First-principles data

r²SCAN gives Li2CoSi3 [P63/mmc] a shear modulus of 83 GPa and a Young's modulus of 198 GPa.

r2SCAN+U predicts that VMoO₅F [P1̄] has a shear modulus of 37 GPa and a Young's modulus of 82 GPa.

HSE06 predicts that Sc₅Ni₂Au₃Sn₃Bi₂ [Imm2] has a density of 8.77 g/cm³ and an energy above competing phases of 30 meV/atom.

r2SCAN+U with independent particles and r2SCAN+U's gap predicts that AlCr12Rh7O48 [R3] has a spread of the onset of absorption between polarisations of 0.01 eV, an electronic permittivity by independent particles of 8.72, an absorption coefficient at 589 nm of 31.96 per μm and a limiting solar efficiency of a film 30 nm thick of 20.3 %.

r2SCAN, with independent particles predicts that Ga2Al3O8 [C2/m] has a film's extinction coefficient k at 365 nm of 0.07 and a film's refractive index n at 365 nm of 1.65.

r²SCAN gives PrAu2Al3 [P6/mmm] a bulk modulus of 110 GPa.

PBEsol gives ScMoBC [Cmcm] a shear modulus of 152 GPa and a Young's modulus of 373 GPa.

HSE06 predicts that Be₃SeS₂ [Cc] has a calculated least direct gap of 4.01 eV, a calculated band gap with spin-orbit coupling of 3.69 eV, a density of 3.11 g/cm³ and an energy above competing phases of 10 meV/atom.

r²SCAN gives Zr2Ti6Tc [P-31m] a volume of 18.3 Å³ per atom.

r2SCAN+rVV10 predicts that CsCl-type ScCu has a width of the hyperbolic range of photon energy of 0.00 eV, a chroma C* of 16, a lightness L* of 68, a redness a* of 6, a yellowness b* of 15 and a least plasma energy over polarisations of 5.60 eV.

r²SCAN predicts that the (111) facet of K₂Ba₂TeO₆ [C2/c] has a surface energy of 0.61 J/m².

r²SCAN predicts that the (010) facet of technetium silicide Tc₅Si₃ [Pbam] has a surface energy of 1.94 J/m².

Boltzmann equation in r2SCAN predicts that NaGa3N3H [P3m1] has a share of the lattice thermal conductivity that is tunnelling between modes at 300 K by the Boltzmann equation in r2SCAN of 0.69 %, a ratio of the lattice thermal conductivity in r2SCAN at 300 K in the best direction to that in the worst of 17.0, a lattice thermal conductivity in r2SCAN at 300 K in the worst direction of 2.51 W/(m K), a mean width of the phonons, as a share of their frequency, in r2SCAN at 300 K of 0.7 % and a mean lattice thermal conductivity at 300 K by the Boltzmann equation in r2SCAN of 29.18 W/(m K).

r2SCAN+rVV10 gives SeO₂ [P2₁2₁2₁] a bulk modulus of 23 GPa.

perturbation theory (r2SCAN) predicts that the indium sulfide In₄S₃ [Pnnm] (temperature: 600, bands: hse06, carriers: holes, doping: 19) has an electronic permittivity, as AMSET was given it of 10.5.

r2SCAN, of the electrons alone, at long wavelengths predicts that the strontium nickel titanium oxide Sr₁₈NiTi₈O₃₆ [Fmmm] has a refractive index of 2.190 and a birefringence of 0.093.